Calculated properties

With rev-vdW-DF2, we obtain for (benzene)(1,3-cyclohexadiene)ruthenium adsorbed on bare RuO2(110) (non-dissociative adsorption, θ = 0.85 nm⁻²) (remark: partly dissociated, with a bond stretched by over 18%; at best metastable, as a reacted form is lower in r2SCAN+rVV10) a d$_{min}$(Ru_ads-O_surf) of 1.95 Å.